First-principles data

Sr2YCu3O6 [P4/mmm] | r2SCAN meta-GGA | volumetric mass density: 5.55 g/cm^3 | decomposition energy ΔEd (compound minus competing phases): 31 meV per atom | atomization energy per atom: 5.17 eV atom⁻¹
monoclinic Ca3Pt2 [C2/m, No. 12] | r2SCAN meta-GGA | volumetric mass density: 6.63 g/cm^3 | decomposition energy ΔEd (compound minus competing phases): 39 meV per atom | atomization energy per atom: 4.39 eV atom⁻¹ | DOS(EF): 0.40 per eV per atom